DFT results

1. the reaction SiH3CH3* → CH3* + SiH3* on Si-terminated tetragonal MoSi2(112) precovered with 8.1 Cl per nm², 1.24 nm² cell: rev-vdW-DF2 (remark: this method missed its lab check on clean surfaces' barriers; the surface itself rearranges; the layer has a lower arrangement that the search missed; the layer rearranges into a higher form than its reference, and a lower one may exist; may include a further rebuilding of the surface) activation energy from the adsorbed reactant 2.56 eV
2. the reaction IrF* → Ir* + F* on Ir(111) precovered with 16.5 Si per nm², 1.03 nm² cell: rev-vdW-DF2 (remark: this method missed its lab check on clean surfaces' barriers; the surface itself rearranges; the layer rearranges into a lower form than its reference; the layer has a lower arrangement that the search missed; counts from the reactant's rearranged layer; the top may be too high, as its layer is in a higher form than the reactant's; the layer is metastable) activation energy from the adsorbed reactant 0.31 eV
3. RhF6(a) → RhF5(a) + F(a) on the Rh(111) surface with a preadsorbed fluorine density of 9.9 atoms/nm², supercell area of 1.01 nm²: optB88-vdW//rev-vdW-DF2 (remark: the same calculation in rev-vdW-DF2 missed its lab check on clean surfaces' barriers) activation energy from the adsorbed reactant 1.30 eV
4. reaction CoCp(CO)2* → Co(cyclo[CCHCHCHCH])(CO)2* + H* on Co/Si-terminated CoSi(100) precovered with 2.6 N(CH3)2 per nm², supercell area of 1.56 nm²: rev-vdW-DF2 (remark: this method missed its lab check on clean surfaces' barriers; an adsorbed state may be short-lived) activation energy from the adsorbed reactant 0.20 eV
5. reaction MoO2(acac)2* → MoO2(acac)* + acac* on Mo(321) precovered with 5.4 Al per nm², 1.67 nm² cell, acac: acetylacetonate: RPBE//rev-vdW-DF2 (remark: the barrier may be too high, as the path starts above the reactants' lowest state) activation energy from the adsorbed reactant 0.71 eV, transition-state energy relative to the gas-phase reactant -2.04 eV
6. HfBr4* → HfBr3* + Br* on Hf/N-terminated HfN(100): RPBE//rev-vdW-DF2 activation energy from the adsorbed reactant 0.91 eV, transition-state energy relative to the gas-phase reactant -1.70 eV
7. decomposition of adsorbed SiH3OCH3 to adsorbed SiH2OCH3 and adsorbed H on silicon-terminated HfSi(210) (indexed with b < c < a): optB88-vdW//rev-vdW-DF2 (remark: the same calculation in rev-vdW-DF2 missed its lab check) activation energy from the adsorbed reactant 0.16 eV, transition-state energy relative to the gas-phase reactant -1.48 eV
8. the reaction Al(C2H5)2F* → Al(C2H5)2* + F* on Al-terminated NiAl(100): RPBE//rev-vdW-DF2 activation energy from the adsorbed reactant 0.35 eV, transition-state energy relative to the gas-phase reactant -0.74 eV
9. reaction Al(CH3)2Cl* → Al(CH3)Cl* + CH3* on Al/Sc-terminated Al3Sc(111) precovered with 2.5 (MeCp) per nm², supercell area of 2.03 nm²: r2SCAN+rVV10//rev-vdW-DF2 (remark: the same calculation in rev-vdW-DF2 missed its lab check on clean surfaces' barriers; the surface itself rearranges; the layer rearranges into a higher form than its reference, and a lower one may exist; may include a further rebuilding of the surface) activation energy from the adsorbed reactant 0.60 eV
10. reaction Co(tmeda)(C2H5)Cl* → Co(tmeda)Cl* + C2H5* on Co(0001), tmeda: tetramethylethylenediamine: optB88-vdW//rev-vdW-DF2 (remark: the same calculation in rev-vdW-DF2 missed its lab check; the path may rise further; the barrier may be far too high, as the path may not begin at the reactant's lowest pose; only an estimate, as no saddle converged) activation energy from the adsorbed reactant 0.91 eV
11. the reaction AlH3* → AlH2* + H* on Al-terminated D023-ZrAl3(110): optB88-vdW//rev-vdW-DF2 (remark: the same calculation in rev-vdW-DF2 missed its lab check) activation energy from the adsorbed reactant 0.37 eV, transition-state energy relative to the gas-phase reactant -1.74 eV
12. the reaction TiF4* → TiF3* + F* on Al-terminated γ-TiAl(110) precovered with 3.7 CH3CH(CH2)CH3 per nm², 1.37 nm² cell: r2SCAN+rVV10//rev-vdW-DF2 (remark: the same calculation in rev-vdW-DF2 missed its lab check on clean surfaces' barriers; the surface itself rearranges; may include a further rebuilding of the surface; the slab's lower magnetic state isn't used) activation energy from the adsorbed reactant 0.91 eV, transition-state energy relative to that on the clean surface, both referenced to the gas phase 0.27 eV
13. reaction SiCl3N(C(CH3)(NCH3))(CH3)* → Me-amd* + SiCl3* on Ni/Si-terminated NiSi(010) (axes b < a < c), Me-amd: N,N'-dimethylacetamidinate: r2SCAN+rVV10//rev-vdW-DF2 (remark: the same calculation in rev-vdW-DF2 missed its lab check; a lower, chelated state may have been missed; the saddle is mainly another motion than the bond's breaking) activation energy from the adsorbed reactant 1.22 eV
14. reaction step Ta(CH3O)4(NH2)(ad) → Ta(CH3OH)(CH3O)3(NH)(ad) over ε-TaN(10-11) with nitrogen termination: RPBE//rev-vdW-DF2 (remark: a bond is so stretched that an adsorbate may be little more than its pieces) activation energy from the adsorbed reactant 0.95 eV
15. reaction Ru(CH2CHCHCH2)(PhEt)* → Ru(CH2CHCHCH)(PhEt)* + H* on Ru(10-11), PhEt: ethylbenzene: RPBE//rev-vdW-DF2 (remark: an adsorbate's ring lies on the surface, and has nearly left its metal) activation energy from the adsorbed reactant 0.39 eV
16. reaction AlH3(N(CH3)3)* → AlH2(N(CH3)3)* + H* on Al/Cu-terminated η2-CuAl(001) (axes b < c < a): rev-vdW-DF2 (remark: this method missed its lab check) activation energy from the adsorbed reactant 0.64 eV, transition-state energy relative to the gas-phase reactant -1.54 eV
17. reaction Ni(CH2CHCH2)(Cp)* → Ni(Cp)* + CH2CHCH2* on Si-terminated NiSi2(111) precovered with 2.6 N(CH3)2 per nm², supercell area of 1.15 nm²: rev-vdW-DF2 (remark: this method missed its lab check on clean surfaces' barriers) activation energy from the adsorbed reactant 0.34 eV, transition-state energy relative to the gas-phase reactant -0.93 eV, transition-state energy relative to that on the clean surface, both referenced to the gas phase 0.48 eV
18. the reaction SiH3CH3* → CH3* + SiH3* on Si-terminated CoSi2(111) precovered with 4.0 (Cp) per nm², 1.49 nm² cell: optB88-vdW//rev-vdW-DF2 (remark: the same calculation in rev-vdW-DF2 missed its lab check on clean surfaces' barriers; the layer has a lower arrangement that the search missed; the barrier may be too high, as the path starts above the reactants' lowest state; a structure isn't fully relaxed; the barrier may be too low, as DFT didn't follow the whole path) activation energy from the adsorbed reactant 2.72 eV, transition-state energy relative to the gas-phase reactant 2.25 eV
19. the reaction Me-amd* → CH3NC(CH3)NCH2* + H* on Sc/Si-terminated ScSi(010) (axes c < a < b), Me-amd: N,N'-dimethylacetamidinate: RPBE//rev-vdW-DF2 activation energy from the adsorbed reactant 1.53 eV
20. elementary step CCHC(O)O* + * → CCHCO* + O* on Pt(111): rev-vdW-DF2 (remark: this method missed its lab check) activation energy from the adsorbed reactant 1.28 eV
21. reaction Ru(acac)2(CO)2* → Ru(acac)(CO)2* + acac* on Al/Ru-terminated RuAl(110), acac: acetylacetonate: optB88-vdW//rev-vdW-DF2 (remark: the same calculation in rev-vdW-DF2 missed its lab check; DFT didn't follow the whole path) activation energy from the adsorbed reactant 0.73 eV, transition-state energy relative to the gas-phase reactant -2.28 eV
22. reaction H2* → 2 H* on Si-terminated IrSi(011) (axes b < a < c) precovered with 8.9 Cl per nm², supercell area of 1.57 nm²: optB88-vdW//rev-vdW-DF2 (remark: the same calculation in rev-vdW-DF2 missed its lab check on clean surfaces' barriers) activation energy from the adsorbed reactant 0.14 eV, reverse activation barrier from the separately adsorbed products 1.00 eV, transition-state energy relative to the gas-phase reactant 0.14 eV
23. SiF2N(CH3)2(a) → SiFN(CH3)2(a) + F(a) on the Si-terminated (110) face of Mo5Si3: RPBE//rev-vdW-DF2 activation energy from the adsorbed reactant 0.50 eV
24. the reaction Pt(CH3)3(Cp)* → Pt(CH2)(CH3)2(Cp)* + H* on Si-terminated PtSi(011) (axes b < a < c) precovered with 5.7 Cl per nm², 1.58 nm² cell: optB88-vdW//rev-vdW-DF2 (remark: the same calculation in rev-vdW-DF2 missed its lab check on clean surfaces' barriers; the surface itself rearranges; the layer rearranges into a higher form than its reference, and a lower one may exist) activation energy from the adsorbed reactant 2.66 eV, transition-state energy relative to the gas-phase reactant 2.06 eV
25. breakdown of CH2CC already adsorbed on Si/Ti-terminated Ti5Si3(0001) into CH2* and C2*: optB88-vdW//rev-vdW-DF2 (remark: the same calculation in rev-vdW-DF2 missed its lab check; the program warned about an electronic state) activation energy from the adsorbed reactant 1.00 eV
26. dissociation of Mo(HBr)NBr2* into MoNBr2* and HBr* on Mo/N-terminated β-Mo2N(001): rev-vdW-DF2 (remark: this method missed its lab check; a bond is so stretched that an adsorbate may be little more than its pieces; the saddle has no imaginary mode on a rigid slab) activation energy from the adsorbed reactant 0.01 eV
27. reaction Hdmap* → dmap* + H* on Al/Cu-terminated θ-CuAl2(101), Hdmap: 1-dimethylamino-2-propanol, dmap: 1-dimethylamino-2-propoxide: rev-vdW-DF2 (remark: this method missed its lab check) activation energy from the adsorbed reactant 0.34 eV, transition-state energy relative to the gas-phase reactant -1.09 eV
28. SiH2Cl2(a) → SiHCl2(a) + H(a) on Si-terminated TaSi2(10-12) predosed to a coverage of 9.2 Cl atoms/nm², supercell area of 1.53 nm²: optB88-vdW//rev-vdW-DF2 (remark: the same calculation in rev-vdW-DF2 missed its lab check on clean surfaces' barriers; the surface itself rearranges; the layer rearranges into a lower form than its reference; it may split as it lands; the layer has a lower arrangement that the search missed; the barrier may be too high, as the path starts above the reactants' lowest state; counts from the reactant's rearranged layer; the top may be too high, as its layer is in a higher form than the reactant's; may include a further rebuilding of the surface; the layer is metastable) activation energy from the adsorbed reactant 2.52 eV